Formula & Functional & Remark & Energy change of the surface reaction, each species adsorbed on its own [eV] \\
\hline
the reaction Al(CH3)F* → AlF* + CH3* on Pt(111) & RPBE//rev-vdW-DF2 & this method puts whole depositions too far uphill; a bond is so stretched that an adsorbate may be little more than its pieces & -0.40 \\